| compound | system | functional | ground-state q_Bader(Ge) [e] | change in Ge Bader charge relative to the perfect crystal [e] |
|---|---|---|---|---|
| diamond-cubic Ge | Bi-C pair (Bi_Ge–C_Ge), at the measured lattice, charge +1, atom: Ge with 1 C at 2.08 Å and 3 Ge at 2.48 to 2.50 Å, 2.1 Å from the defect | DFT (r2SCAN) | 0.34 | 0.34 |